DFT results

In the lab, TiO2 (anatase, I41/amd) shows a band gap of 3.23 eV. Calculations on TiO2 (C2/m) with PBE yield a theoretical Eg of 2.87 eV. Calculations on cesium lithium tungstate (I-4) with PBE yield a theoretical Eg of 4.71 eV. Calculations on As2NiO6Ti (R3) with HSE06 yield a theoretical Eg of 3.53 eV. Calculations on Al2HgSe4 (Fd-3m) with r²SCAN+rVV10 yield a theoretical Eg of 0.98 eV.